crystal & symmetry & theory & result \\
\hline
Sr$_2$Cu$_4$AuGe$_3$ & No. 115 & r2SCAN & reflectivity for light of wavelength 450 nm 47 %; reflectivity for light of wavelength 550 nm 58 %; reflectivity for light of wavelength 633 nm 63 %; reflectivity for light of wavelength 650 nm 65 % \\
CdAlIO$_6$ & No. 163 & r2SCAN & occupation n_4d per Cd atom 9.9; centre of gravity of the occupied Cd 4d states with respect to the top of the valence band -5.51 eV; occupation n_3p per Al atom 0.7; centre of gravity of the occupied Al 3p states with respect to the top of the valence band -3.89 eV; occupation n_5p per I atom 1.5; centre of gravity of the occupied I 5p states with respect to the top of the valence band -5.94 eV \\
Sc$_8$As$_3$PSe$_3$ & No. 166 & r2SCAN & occupation n_3p per P atom 4.1; centre of gravity of the occupied P 3p states with respect to the Fermi energy -3.54 eV; occupation n_4p per Se atom 4.8; centre of gravity of the occupied Se 4p states with respect to the Fermi energy -4.89 eV \\
Nb$_4$Ir$_5$Sb$_5$ & No. 82 & HSE06 & calculated min. direct gap 1.79 eV; calculated band gap in the presence of spin-orbit coupling 1.29 eV; calculated lowest direct energy gap with spin–orbit effects 1.67 eV \\
LaTiAs & P4/nmm & r2SCAN & nearest-neighbour bond length d(Ti–As) 2.70 angstrom; nearest-neighbour bond length d(La–As) 3.09 angstrom \\
LuPS4 & P21/c & r2SCAN+rVV10 & occupation n_5d per Lu atom 1.8; occupation n_4f per Lu atom 14; centre of gravity of the occupied Lu 4f states with respect to the top of the valence band -4.02 eV; occupation n_3p per P atom 2.8; occupation n_3p per S atom 4.5; centre of gravity of the occupied S 3p states with respect to the top of the valence band -2.35 eV \\
Cu$_5$Au & No. 189 & r2SCAN & compression modulus 159 GPa \\
NiFe(PO4)2 & R3 & r2SCAN+U & cell volume per atom 12 Å^3/atom \\
Sr3Ga3Al8 & Immm & r2SCAN & reflectivity for light of wavelength 450 nm 65 %; reflectivity for light of wavelength 550 nm 64 %; reflectivity for light of wavelength 633 nm 61 %; reflectivity for light of wavelength 650 nm 60 % \\
Zr$_5$Zn$_2$Sb & No. 140 & r2SCAN & mean net atomic charge of Zr from Bader analysis 0.99 e; mean net atomic charge of Zn from Bader analysis -1.52 e; mean net atomic charge of Sb from Bader analysis -1.92 e \\
GaAlO$_2$ & No. 166 & r2SCAN & D(E$_F$) 0.010 per eV per atom \\
YAgPb & No. 189 & r2SCAN & cell volume per atom 25 Å^3/atom \\
LaNiGa$_{11}$ & No. 12 & r2SCAN & Re ε$_r$ at 633 nm wavelength -24; imaginary part of the dielectric function at 633 nm 35 \\
C14 HfFe$_2$ & No. 194 & r2SCAN & occupation n_5d per Hf atom 3.2; centre of gravity of the occupied Hf 5d states with respect to the Fermi energy -2.41 eV; occupation n_3d per Fe atom 6.7; centre of gravity of the occupied Fe 3d states with respect to the Fermi energy -2.53 eV \\
WRu$_2$Pt$_4$ & No. 12 & r2SCAN & interband imaginary permittivity ε″ at 0.5 eV 199; interband imaginary permittivity ε″ at 0.75 eV 119; interband imaginary permittivity ε″ at 1 eV 78; interband imaginary permittivity ε″ at 1.25 eV 57; interband imaginary permittivity ε″ at 1.5 eV 45; interband imaginary permittivity ε″ at 2 eV 34 \\
Ba2TiTaO6 & Immm & r2SCAN+U & nearest-neighbour bond length d(Ta–O) 2.00 angstrom; nearest-neighbour bond length d(Ti–O) 2.06 angstrom; nearest-neighbour bond length d(Ba–O) 2.85 angstrom \\